Computed values

GGA-PBEsol predicts that YAlO3 [Imma] (-2% uniaxial strain along [100]) has an E_strain of 4.425 meV/atom and a tension-positive uniaxial stress of -7.120 GPa.

MACE-MPA-0 (machine-learned potential) predicts that MgHf2Zn [P4mm] has a volume per atom of 20.3 Å3/atom.

r2SCAN+SOC predicts that SrCaPt3Zn [R3m] has a calculated VBM–CBM gap of 0.00 eV.

DD-r2SCANH gives AcBr2I [Cmcm] a calculated VBM–CBM gap of 4.51 eV.

r2SCAN+D3(BJ)-ATM predicts that Cd3Zn2S4Se [R3m] has a hole eff. mass (directional harmonic avg.) of 0.426 m₀.

r²SCAN predicts that Y4CNO2 [I4/mmm] (on the lattice of Sc4CNO2) has a N(E) within ~0.2 eV of E_F of 0.164 states/eV per atom.

When AgSbTe2 (Fm-3m) is measured, the band gap is 0.01 eV (very narrow gap, indirect). LDA (VWN) predicts that L11 silver antimony ditelluride has a calculated VBM–CBM gap of 0.00 eV.

HSE gives Al4P3As [Amm2] a calculated VBM–CBM gap of 2.04 eV.